Computed values

| Crystal | Symmetry | Case | Method | Result |
|---|---|---|---|---|
| AlB4N3P2 | R3m | - | HSE06 | calculated direct band gap 2.239 eV; 50th-percentile optical transition energy 8.610 eV |
| potassium uranate (K₂UO₄) | I4/mmm | +3% biaxial strain in the (100) plane | HSE06 | calculated direct band gap 4.067 eV |
| Ga₂BN₃ | Imm2 | - | BLYP | calculated direct band gap 2.859 eV |
| LiAgF₂ | Pmma | - | r2SCAN | calculated direct band gap 1.106 eV |